Simulation summary

[DFT (LDA)] Si: energy relative to the Cmcm structure = -99.77 meV/atom
[SCAN] InI (space group No. 194): energy relative to the Cmcm structure = 119.2 meV/atom
[SevenNet-l3i5+D3(BJ) (machine-learned potential)] ferroelectric LiTaO3: energy relative to the Cmcm structure = -201.8 meV/atom
[PET-OMAD-S (machine-learned potential)] alpha-MoO3 (space group No. 62) (remark: doubtful: it includes the strain energy of another functional's geometry): energy relative to the Cmcm structure = -8.84 meV/atom
[DFT-r2SCAN] cubic AgNbO3 (remark: doubtful: it includes the strain energy of another functional's geometry): energy relative to the Cmcm structure = 28.07 meV/atom
[PET-MAD-S 1.6 (machine-learned potential)] cubic Laves phase Mg2La: energy relative to the Cmcm structure = -126.4 meV/atom
[DFT-PBEsol] B1 PbSe (remark: doubtful: it includes the strain energy of another functional's geometry): energy relative to the Cmcm structure = -48.54 meV/atom
[r2SCAN+D3(BJ)] cubic LaAlO3 (space group Pm-3m) (remark: doubtful: it includes the strain energy of another functional's geometry): energy relative to the Cmcm structure = -88.74 meV/atom
[rigid-ion Morse (force field)] cubic CaTiO3, initial space group Cmmm: energy relative to the Cmcm structure = 24.48 meV/atom
[DFT-r2SCAN] HCrO2 (space group No. 31) (remark: not the ground state; doubtful): energy relative to the Cmcm structure = -38.15 meV/atom
[MACE-MPA-0 (machine-learned potential)] alpha′-NaV2O5, Pmn2₁ symmetry before optimization: energy relative to the Cmcm structure = -18.09 meV/atom
[DFT (LDA)] GeS (space group No. 216) (remark: doubtful: it includes the strain energy of another functional's geometry): energy relative to the Cmcm structure = 383.0 meV/atom